- amorphous TiO2-ZrO2-Ta2O5 (28.3 mol% ZrO2 and 8.7 mol% Ta2O5, balance TiO2): r2SCAN with HSE06's shift (remark: a learned potential made the glass) theoretical optical band gap Eg from the Tauc plot 4.134 eV, refractive index at a wavelength of 633 nm 2.293
- amorphous As33S39Se28: r2SCAN with HSE06's shift (remark: a learned potential made the glass; this method failed a lab check: Tauc gap, between like materials) theoretical optical band gap Eg from the Tauc plot 1.881 eV
- amorphous Hf44La29Zr27 oxide: r2SCAN with HSE06's shift (remark: a learned potential made the glass) theoretical optical band gap Eg from the Tauc plot 5.370 eV, refractive index at a wavelength of 633 nm 2.085
- amorphous SiO2-B2O3-BaO-CaO (8.7 mol% B2O3, 8.7 mol% BaO and 7.6 mol% CaO, balance SiO2): r2SCAN with HSE06's shift (remark: a learned potential made the glass) theoretical optical band gap Eg from the Tauc plot 6.979 eV, refractive index at a wavelength of 633 nm 1.505
- amorphous Sc2O3-doped TiO2 (24.2 mol% Sc2O3): r2SCAN with HSE06's shift (remark: a learned potential made the glass) theoretical optical band gap Eg from the Tauc plot 4.206 eV, refractive index at a wavelength of 633 nm 2.317
- amorphous La58Si24Hf18 oxide: r2SCAN with HSE06's shift (remark: a learned potential made the glass) theoretical optical band gap Eg from the Tauc plot 5.596 eV, refractive index at a wavelength of 633 nm 1.947
- amorphous Si0.84B0.16OxNy (N/(N+O) = 0.21): r2SCAN with HSE06's shift (remark: a learned potential made the glass) theoretical optical band gap Eg from the Tauc plot 5.793 eV, refractive index at a wavelength of 633 nm 1.551
- amorphous Ge19S45Sb20Te16: r2SCAN with HSE06's shift (remark: a learned potential made the glass; this method failed a lab check: Tauc gap, between like materials) theoretical optical band gap Eg from the Tauc plot 1.403 eV
- amorphous HfO2-MgO (25 mol% MgO, balance HfO2): r2SCAN with HSE06's shift (remark: a learned potential made the glass) theoretical optical band gap Eg from the Tauc plot 5.577 eV, refractive index at a wavelength of 633 nm 2.024
- amorphous Ta73Ti19Zr8 oxide: r2SCAN with HSE06's shift (remark: a learned potential made the glass) theoretical optical band gap Eg from the Tauc plot 4.454 eV, refractive index at a wavelength of 633 nm 2.146
- amorphous Al2O3-ZrO2-GeO2 (38 mol% GeO2 and 22.7 mol% Al2O3, balance ZrO2): r2SCAN with HSE06's shift (remark: a learned potential made the glass) theoretical optical band gap Eg from the Tauc plot 5.268 eV, refractive index at a wavelength of 633 nm 1.851
- amorphous Ge14Sb11Te75: r2SCAN with HSE06's shift (remark: a learned potential made the glass; this method failed a lab check: Tauc gap, between like materials) theoretical optical band gap Eg from the Tauc plot 0.559 eV